First-principles data

## V₄Al₆Ca₅O₂₄ (C2)
DFT-HSE06 results
volume: 12.4 Å³ per atom

## W₂TaNa₁₀SbS₁₆ (I4̄)
DFT-r2SCAN results
volume: 25.3 Å³ per atom

## RhNiP₆ (C2/m)
DFT-r2SCAN results
volume: 15.6 Å³ per atom

## SnCu₆Si₂S₉ (Cc)
DFT-r2SCAN results
volume: 18.2 Å³ per atom

## tristrontium aluminate (I4/mmm)
DFT-r2SCAN results
volume: 12.9 Å³ per atom

## CsGaAlAsTe2 (P2221)
HSE06+D3 results
volume: 29.9 Å³ per atom

## In2GaAlO6 (P-6m2)
DFT-r2SCAN results
volume: 11.2 Å³ per atom

## Be₃Cu (R3m)
DFT-r2SCAN results
volume: 8.7 Å³ per atom

## NaLiMg4Al10Te20 (I-4)
r2SCAN+rVV10 results
volume: 32.2 Å³ per atom

## Bi₃AuPd (Pm)
r2SCAN+rVV10 results
volume: 25.4 Å³ per atom

## PtSbAs (Pbca)
r2SCAN+rVV10 results
volume: 20.6 Å³ per atom

## Cd4ZnBe3S8 (C2)
r2SCAN+rVV10 results
volume: 19.6 Å³ per atom

## Sn₄SbTe₂ (R3̄m), without spin polarization
DFT-r2SCAN results
volume: 33.2 Å³ per atom

## SnIn₂Ru (P4₂/mnm)
DFT-r2SCAN results
volume: 22.4 Å³ per atom

## Al₂MgCaSi₂N₆ (Pc)
DFT-r2SCAN results
volume: 11.2 Å³ per atom

## Na3CrGe12Te16 (R3m)
DFT-r2SCAN results
volume: 28.5 Å³ per atom

## iridium diboride (P6₃/mmc)
DFT-r2SCAN results
volume: 9.5 Å³ per atom

## SnInS₂Cl (Pnma)
r2SCAN+rVV10 results
volume: 25.1 Å³ per atom

## Cu16InB15S32 (P-4)
B3LYP results
volume: 15.2 Å³ per atom

## In4Ga3O9(AsO4) (R-3)
r2SCAN+rVV10 results
volume: 11.8 Å³ per atom

## rhodium sulphate (R3̄)
r2SCAN+rVV10 results
volume: 12.2 Å³ per atom

## Mg₂₃Sb₂Se₁₅S₈ (P1)
HSEsol results
volume: 25.2 Å³ per atom

## AlSc₇N₈ (R3̄m)
DFT-r2SCAN results
volume: 11.0 Å³ per atom

## PdP₄F₁₂ (I4̄3m)
r2SCAN+rVV10 results
volume: 15.4 Å³ per atom